Calculated properties

We ran vdW-DF-cx on Ba2Sr2Ca3 (R-3m) and found that its mean density of states in a window of roughly ±0.4 eV centred on E$_F$ is 1.467 states/eV per atom.
When Zr5C4N (Immm) is calculated with DFT-HSE06, the mean density of states in a window of roughly ±0.4 eV centred on E$_F$ is 0.128 states/eV per atom.